Simulation summary

Formula  Case  Theory  TS distance between the N and Ga atoms that become bonded [angstrom]  TS distance between the H and N atoms that become bonded [angstrom]  Transition-state interatomic distance of the N–H bond broken in the reaction [angstrom]  Lower-bound estimate of the transition structure's imaginary frequency [cm^-1]
clean GaN(11-20) surface  reaction NH3(g) → NH2* + H* (dissociative adsorption; NH2 goes to the Ga atom and H to the N atom) at two bonded surface atoms (bare Ga and bare N), 1.14 nm² surface cell  r²SCAN+rVV10  1.95  1.30  1.36  1445